formula & symmetry & method & electron occupation of the 5p subshell per cesium atom & Cs 5p-band center vs. E$_F$ (occupied states) [eV] & electron occupation of the 6s subshell per thallium atom & Tl 6s-band center vs. E$_F$ (occupied states) [eV] & electron occupation of the 6p subshell per thallium atom & electron occupation of the 3d subshell per manganese atom \\
\hline
Cl$_9$Cs$_3$Mn$_2$Tl & P$\bar{3}$m1, no. 164 & r2SCAN+U+rVV10 & 6.0 & -7.06 & 1.5 & -4.08 & 1.1 & 5.2 \\